Computed values

formula	space group	system	functional	remark	formation energy [eV per atom]	experiment
Pd3In5Al	P3m1	-	PW91	doubtful: it includes the strain energy of another functional's geometry	-0.39	-
Mg$_3$STe$_2$	P$\bar{3}$m1, no. 164	-	MACE-MPA-0 (machine-learned potential)	-	-0.96	-
ordered In$_{0.5}$Al$_{0.5}$Bi	R$\bar{3}$m, no. 166	-	WC	doubtful: it includes the strain energy of another functional's geometry	0.11	-
BeGeAs$_2$	R3m, no. 160	-	DFT-LDA	-	-0.12	-
2H-SiC	P63mc	started as wurtzite	PBE+D3	-	-0.29	SiC (phase not stated): formation enthalpy = -15 kcal/mol (298 K)
CsCaHfNbO$_6$	F$\bar{4}$3m, no. 216	-	MACE-MPA-0 (machine-learned potential)	-	-2.88	-
MgCd2ZnTe4	Pm	-	PET-OMAD-S (machine-learned potential)	-	-0.48	-
BaSnS$_2$	P2$_1$/c, no. 14	-	PBE+D3	doubtful: it includes the strain energy of another functional's geometry	-1.39	-